Computed values

trigonal LiNbO3, substitutional gallium impurity at the niobium site, 1 out of 8 by r2SCAN-L (remark: doubtful: it includes the strain energy of another functional's geometry) → energy of substitution 7.77 eV
trigonal ordered Ba1.5Ca0.5GeO4 in #164, substitutional hydrogen impurity at the oxygen site (2-fold site), 1 out of 16 by r2SCAN meta-GGA → energy of substitution 5.64 eV